Calculated properties

We ran r²SCAN shifted to the HSE06 gap on F2 S3 Sn1 Sr2 (space group Pnma) and found that its na(589 nm) is 2.17, its real part of the refractive index for E ∥ b at 589 nm is 2.28 and its c-axis refractive index at 589 nm is 2.12.